DFT results

Formula & Symmetry & Theory & Remark & Formation enthalpy [eV per atom] & experiment \\
\hline
Rb$_2$KIrCl$_6$ (rubidium potassium iridium chloride) & I4/m, #87 & PET-MAD-S 1.6 (machine-learned potential) & - & -1.7 & - \\
BaRuNiAs$_2$ (barium ruthenium nickel arsenide) & I$\bar{4}$m2, #119 & DFT-PBEsol & - & -0.7 & - \\
intermetallic Hf$_2$Mn$_3$Ir & R$\bar{3}$m, #166 & DFT-r2SCAN & not the ground state & -0.5 & - \\
stannite CdAg$_2$GeSe$_4$ & - & PET-MAD-S 1.6+D3(BJ) (machine-learned potential) & - & -0.3 & - \\
WAlCN & P3m1, #156 & MS2 & doubtful: it includes the strain energy of another functional's geometry & -0.2 & - \\
HfS & F-43m & MACE-MPA-0 (machine-learned potential) & - & -0.9 & - \\
Cs$_4$CdHgBr$_2$ (cesium cadmium mercury bromide) & Amm2, #38 & r²SCAN+SOC & - & -1.1 & - \\
CaInCrF6 & P312 & DFT-r2SCAN & - & -3.1 & - \\
Ba$_2$Ca$_4$HfO$_8$ (barium calcium hafnium oxide) & I4/mmm, #139 & DFT-PBEsol & - & -2.9 & - \\
ZrLiNO & Pmmn, #59 & DFT-r2SCAN & - & -2.3 & - \\
WIr2Rh & Cmcm & DFT-PBEsol & - & -0.4 & - \\
Ba$_3$SrTa$_2$S$_9$ (barium strontium tantalum sulfide) & P$\bar{3}$m1, #164 & DFT-r2SCAN & - & -1.8 & - \\
ZnIn3AsS4 & P1 & PBEsol+D3 & - & -0.6 & - \\
Ti$_2$CSb & R$\bar{3}$m, #166 & DFT-r2SCAN & - & -0.8 & - \\
post-perovskite magnesium metagermanate & Cmcm, #63 & DFT-r2SCAN & - & -2.2 & MgGeO3 (phase not stated): formation enthalpy = -1208.3 kJ/mol, or -2.5046 eV/atom (298 K) \\
CaAg$_4$P$_2$ (calcium silver phosphide) & R$\bar{3}$m, #166 & MACE-MPA-0 (machine-learned potential) & - & -0.2 & - \\
intermetallic MgTiAuZn & F$\bar{4}$3m, #216 & PBEsol+SOC & - & -0.4 & - \\
GaNaGeSe$_3$S & P1, #1 & DFT-HSE06 & - & -0.7 & - \\
CaScP & P4/nmm & r²SCAN+rVV10 & - & -1.1 & - \\
Ca$_2$PdGe (calcium palladium germanide) & Amm2, #38 & SCAN+rVV10 & doubtful: it includes the strain energy of another functional's geometry & -0.7 & - \\
SnTlAgCl$_5$F & P1, #1 & DFT (LDA) & doubtful: it includes the strain energy of another functional's geometry & -1.2 & - \\
VCuAl & I4mm & DFT-HSE06 & doubtful: it includes the strain energy of another functional's geometry & -0.2 & - \\
SrGe$_2$BrCl$_5$ & Cm, #8 & SCAN+rVV10 & doubtful: the cells may differ in a second way, such as a distortion that only some of them made, so their differences needn't come from the stated change & -1.5 & - \\
Hg$_2$SeTe & I$\bar{4}$2d, #122 & DFT-r2SCAN & - & -0.2 & - \\
ScMoSnN (scandium molybdenum tin nitride) & P6$_3$mc, #186 & MS2 & doubtful: it includes the strain energy of another functional's geometry & -0.8 & - \\
intermetallic Fe$_5$Rh & C2/m, #12 & DFT-HSE06 & - & -0.2 & - \\
intermetallic Ti$_2$Hg & I4/mmm, #139 & DFT-r2SCAN & - & -0.1 & - \\
Sc$_2$InN (scandium indium nitride) & R$\bar{3}$m, #166 & DFT (LDA) & doubtful: it includes the strain energy of another functional's geometry & -1.4 & - \\
intermetallic Pt$_5$AlSn & P4/mmm, #123 & r²SCAN+SOC & - & -0.5 & - \\
LaZnN (lanthanum zinc nitride) & P4$_2$/mmc, #131 & DFT-r2SCAN & - & -0.6 & - \\
BiSc$_2$Sb$_5$S$_{12}$ & P1, #1 & DFT-r2SCAN & - & -0.8 & - \\
intermetallic NiPdCu$_8$In$_2$ & Immm, #71 & DFT (LDA) & doubtful: it includes the strain energy of another functional's geometry & 0.0 & - \\